First-principles data

| Crystal | Method | Site energy difference (final site minus initial site) [eV] | E_mig [eV] |
|---|---|---|---|
| B hopping along Si³⁺-O-Si³⁺ at a Si(110)/SiO2 interface, model E (across 21: Si-O-Si 139°) with charge +1 | HSE06 (VASP, on relaxed structures) | -0.154 | 1.56 |